{"compound": "iridium monosilicide", "space_group": "Pnma", "system": "isolated 0.83 nm thick (100) slab, slab of 9 atomic planes cleaved to leave Si 1.00 Å above the underlying Ir plane on each face, conduction along [010] at 300 K", "method": "DFT (r2SCAN)", "remark": "not checked against measurements", "ballistic conductance per width [G₀/nm]": 6.04, "ballistic conductance per cross-sectional area [×10¹⁵ S/m²]": 0.562, "ratio to the bulk's ballistic conductance per area": 0.826, "ratio to the bulk's conductivity (at the same constant relaxation time)": 0.568}
{"compound": "the reaction NH3* → NH2* + H* on Mo(321) precovered with 9.0 C per nm²", "system": "1.11 nm² cell", "method": "optB88-vdW//rev-vdW-DF2", "remark": "the same calculation in rev-vdW-DF2 missed its lab check on clean surfaces' barriers; the surface itself rearranges; the search may have missed a lower arrangement of the layer; may include a further rebuilding of the surface; any barrier to entering the layer is left out", "energy of the transition state relative to the gas-phase reactant [eV]": -0.37}
{"compound": "amorphous SiO2 with 4.1 OH/nm²", "system": "(2,4-dimethylpentadienyl)(ethylcyclopentadienyl)ruthenium adsorbed on a full inhibitor layer of bis(dimethylamino)dimethylsilane (bound by SiMe2(NMe2)2 + H* → SiC4H12N* + C2H7N; 2.1 per nm²), less one molecule per cell,, slab cell with a surface area of 1.45 nm²", "method": "transition-state theory on r2SCAN+rVV10", "remark": "not checked against measurements; one patch of a glass that a learned potential made; the reference layer relaxed to a lower form; the slab has a lower form; with estimated vibrations", "Arrhenius activation energy of molecular desorption (250 °C) [eV]": 0.76, "log10 of the prefactor of molecular desorption in s⁻¹ (250 °C)": 18.9, "log10 of the rate constant of molecular desorption in s⁻¹ (150 °C)": 9.8, "log10 of the rate constant of molecular desorption in s⁻¹ (250 °C)": 11.6, "log10 of the rate constant of molecular desorption in s⁻¹ (350 °C)": 12.7}
{"compound": "pseudomorphic Fe film on Ir(110)", "method": "r2SCAN+rVV10", "biaxial misfit strain (positive if stretched) (against fcc (110) at the same volume per atom) [%]": 6.6}
{"compound": "cobalt disilicide", "space_group": "Fm-3m", "system": "Ni interstitial", "method": "RPBE on r2SCAN geometries", "remark": "not checked against measurements; it pushes an atom of Co off its site", "solution energy (against bulk Ni) [eV]": -0.67}
{"compound": "a-In–Ga–Zn–O with cation ratio In:Ga:Zn = 2:2:1", "system": "Ga atom (with a share of the trapped electrons; neighbours O at 1.87, 1.89 and 1.94 Å; nearest metal In at 2.65 Å; 4.68 Å from the defect) at interstitial H (charge -1; as a hydroxyl; nearest metals Ga at 2.3 Å, In at 2.5 Å, In at 2.7 Å, In at 2.9 Å and Zn at 3.2 Å)", "method": "LAK ΔSCF on r2SCAN geometries", "remark": "not checked against measurements; a learned potential made the glass; metals trap two of the electrons, and in HSE06 such forms are almost never as stable as charge +1; without the cell's charged background, about 0.2 eV higher per unit of positive charge", "core-level Ga 2p binding-energy shift (relative to its element's mean in the defect-free film) [eV]": -0.47}
{"compound": "Si(110) with adsorbed H covering the rest of the surface", "system": "band of the Si-H stretch of SiH bonded to Si (one mode per cell) at the reacting site after the step SiH2CH3* → SiH* + CH4(g) (at two bonded surface atoms (Si-SiH2CH3 and Si-H)), A_cell = 1.3 nm²", "method": "rev-vdW-DF2", "remark": "not checked against measurements; the product may have lower forms", "infrared intensity (per cell, field normal to the surface) [km/mol]": 6.0}
{"compound": "antipolar orthorhombic (Pbca) ZrO2 with Li on 6.25% of the cation sites and compensating vacancies on 4.69% of the O sites", "system": "stress-free, one quasi-random Zr30Li2O61 cell", "method": "DFT (r2SCAN)", "remark": "not checked against measurements", "shortest edge of the pseudocubic cell [Å]": 5.034, "middle edge of the pseudocubic cell [Å]": 5.137, "longest edge of the pseudocubic cell [Å]": 5.251}
{"compound": "pseudomorphic V on Au(110)", "method": "RPBE", "remark": "the same calculation in r2SCAN+rVV10 missed its lab check on wetting", "energy per atom to add monolayer 3 from the unstrained bulk metal [eV]": -0.39}
{"compound": "a-In–Ga–Zn–O with cation ratio In:Ga:Zn = 1:1:2", "system": "Ga atom (bonded to 4 O; 3.17 Å from the defect) at an O vacancy holding one H (charge -1; as H on metal; the missing O was bonded to 2 Ga and 1 Zn; nearest metals In at 1.8 Å, Zn at 2.1 Å, Ga at 2.7 Å, In at 3.0 Å and Ga at 3.1 Å)", "method": "DFT (r2SCAN)", "remark": "such values missed their lab check; a learned potential made the glass; it may ionize in a larger cell; metals trap two of the electrons, and in HSE06 such forms are almost never as stable as charge +1", "quadrupole coupling C_Q of ⁷¹Ga [MHz]": -12.2, "field-gradient asymmetry η": 0.25}
{"compound": "formation of the HfCl2⁺/O⁻ ion pair in electron collisions with free HfOCl2 molecules", "method": "ωB97M-V//ωB97X-D3(BJ)", "remark": "not checked against measurements", "thermochemical threshold energy at 0 K [eV]": 13.27}
{"compound": "glassy InGaZnO4", "system": "O atom (bonded to 1 In, 1 Ga and 1 Zn; 3.63 Å from the defect) at interstitial H (charge +1; as a hydroxyl; nearest metals Ga at 2.4 Å, Zn at 2.6 Å, Ga at 2.6 Å, Ga at 3.1 Å and Zn at 3.1 Å)", "method": "DFT (r2SCAN)", "remark": "not checked against measurements; a learned potential made the glass; without the cell's charged background, about 0.2 eV higher per unit of positive charge; with the core hole its sign may differ", "initial-state O 1s binding-energy shift (relative to its element's mean in the defect-free film) [eV]": 0.10, "initial-state O 1s binding-energy shift (relative to the same atom without the defect) [eV]": 0.07}
{"compound": "3C-SiC", "space_group": "F-43m", "system": "Ru on C's site, neutral", "method": "r2SCAN + T-matrix and Boltzmann transport", "remark": "this method missed its lab check; may not be converged in the phonon mesh", "lattice thermal conductivity at 300 K (1e17 defects/cm³) [W/(m K)]": 502, "lattice thermal conductivity at 300 K (1e18 defects/cm³) [W/(m K)]": 484, "lattice thermal conductivity at 300 K (1e19 defects/cm³) [W/(m K)]": 396, "lattice thermal conductivity at 300 K (1e20 defects/cm³) [W/(m K)]": 197}
{"compound": "polar orthorhombic (Pca21) HfO2 with Gd on 12.5% of the cation sites and Nb on 12.5% of the cation sites", "system": "stress-free, one quasi-random Hf24Gd4Nb4O64 cell", "method": "DFT (LDA)", "mean static permittivity (at fixed strain)": 23.9, "static permittivity along the long axis a (at fixed strain)": 21.1, "static permittivity along b (at fixed strain)": 26.6, "static permittivity along the polar axis c (at fixed strain)": 24.0}
{"compound": "Ru(0001) (clean surface)", "system": "reaction Hf(NMe2)4 → C8H23HfN4* + H* (by C-H scission; Hf(NMe2)4 = tetrakis(dimethylamido)hafnium) at a full inhibitor layer of isopropanol (bound by iPrOH → C3H7O* + ½ H2; 3.8 per nm²), slab cell with a surface area of 1.57 nm²", "method": "r2SCAN+rVV10", "remark": "an unconfirmed saddle; the inhibitors move aside, over an unknown barrier", "reacting C-H distance at the transition state [Å]": 1.63, "reacting H-Ru distance at the transition state [Å]": 1.68, "reacting C-Ru distance at the transition state [Å]": 2.41}
{"compound": "adsorbate-free α-Al2O3(0001)", "system": "ordered monolayer of the phosphonic acid C11H25O3P (R-PO(OH)2 → RPO3H* + H*, R = undecyl, H* on a surface anion), molecular coverage 3.41 nm⁻², 2 per periodic cell", "method": "BEEF-vdW on rev-vdW-DF2 geometries", "remark": "not checked against measurements; protons moved, so the layer isn't quite the equation's product; includes a rearrangement of the surface", "reaction energy per molecule (from the uncoated surface and the gas, negative if favourable) [eV]": -3.97}